First-principles data

Q: What does MS-B86bl give for Ca₄CdAg₃ in #229 (remark: doubtful: it includes the strain energy of another functional's geometry)?
A: The energy of mixing ΔE_mix (reference states: CaAg and CaCd, both in space group Pm-3m) is 13.35 meV per atom.

Q: What does SevenNet-0 (machine-learned potential) give for a Bi_{Fe} center (site 2 of 4) in Fe₁₃Ge₃ in #221 (1 out of 26)?
A: The substitutional energy is 1.84 eV.

Task: estimate the HSE06 hybrid DFT result for the (110) surface of Ag2ZnGeS4 in Pmn21 (10.2 Å film).
Answer: surface energy 0.19 J m-2

Q: What does r2SCAN meta-GGA give for Zr₅Mo in #123?
A: The unit cell dimension a is 3.348 angstrom, the cell parameter along the c axis is 11.67 angstrom, the crystallographic density Dx is 7.007 g/cm3, the mean nearest-neighbor separation is 3.012 angstrom and the minimum distance between any two atoms is 2.852 angstrom.

Task: estimate the DFT (PBEsol) result for the (100) CrFeCo₂ surface in #119 (3.5 Å thick).
Answer: surface energy 3.40 J m-2

Q: What does rev-vdW-DF2 give for Ru₂GaB in #15?
A: The mean density of states in a window of roughly ±0.4 eV centred on EF is 0.440 states/eV per atom.

Task: estimate the WC result for the (100) CaFeNiSi₂ surface in #119 (9.7 Å thick).
Answer: mean density of states in a window of roughly ±0.2 eV centred on EF 0.683 states/eV per atom, electron spin polarization in an energy window around EF -12.18 % and maximum site-projected spin moment 2.163 Bohr magnetons

Q: What does DFT (PBEsol) give for a neutral W_{Ru} center in WRuGe₂ in #225 (32 atoms per supercell, pure elements as reference)?
A: The defect formation enthalpy ΔHf is 0.33 eV.

Task: estimate the HSE06 hybrid DFT result for the (001) pyroxene CaZnGe₂O₆ surface (10.5 Å thick).
Answer: ionisation energy 7.30 eV

Task: estimate the DFT (PBEsol) result for an Au_{Sc} center (site 2 of 3) in B-type scandium sesquioxide (1 out of 12).
Answer: calculated width of the largest electronic gap close to EF 2.350 eV and calculated occupied-unoccupied gap 2.350 eV
Experiment gives undoped Sc2O3 (Ia-3) a band gap of 6.0 eV (approximate).

Q: What does DFT (PBEsol) give for an Au_{Hg} center (site 1 of 2) in MgCd₃Hg₂S₆ in #8 (1 out of 6)?
A: The substitutional energy is 1.41 eV.

Q: What does HSE06 hybrid DFT give for a neutral V_{Rb} center in ordered RbMg₀.₅Zn₀.₅F₃ in #123 (30 atoms per supercell, pure elements as reference) (remark: doubtful: it includes the strain energy of another functional's geometry)?
A: The defect formation enthalpy ΔHf is 7.35 eV.